Calculations on the dissociative (e,2e) ionization of gas-phase SnCl2(NH2) to NH2⁺ and neutral SnCl2 with PBE0-D3(BJ)//ωB97X-D3(BJ) (remark: not checked against measurements) yield a thermodynamic energy threshold E_thr at 0 K of 12.37 eV.